First-principles data

At the PBEsol+D3 level, Cs5AgBr4 (space group I4/mmm) (remark: doubtful: it includes the strain energy of another functional's geometry) shows a ΔEf of -1.71 eV atom⁻¹.
At the rVV10 level, CdSnSCl2 (space group Cmcm) shows a ΔEf of -1.05 eV atom⁻¹.
At the DFT (PBEsol) level, monoclinic copper germanium sulphide shows a ΔEf of -0.37 eV atom⁻¹. In the lab, it shows a formation enthalpy of -226 kJ/mol, or -0.39 eV/atom (298 K, EMF).
According to PET-OMat-S (machine-learned potential), IrLaPRhSn (space group P4/nmm, no. 129) has a ΔEf of -0.89 eV atom⁻¹.
According to DFT (r2SCAN), the Sc-Au-Ag compound ScAuAg (space group I4mm, no. 107) has a ΔEf of -0.63 eV atom⁻¹.
According to rMS-RPBEl, Zr6RuTe2 (space group P-62m) has a ΔEf of -0.65 eV atom⁻¹.
According to LAK, BaSr₂Ag₃O₆ (barium strontium silver oxide) (space group C2/m, no. 12) (remark: doubtful: it includes the strain energy of another functional's geometry) has a ΔEf of -1.71 eV atom⁻¹.
At the DFT (PBEsol) level, the Mn-Pd compound MnPd₅ (space group C2/m, no. 12) (remark: not the ground state) shows a ΔEf of -0.12 eV atom⁻¹.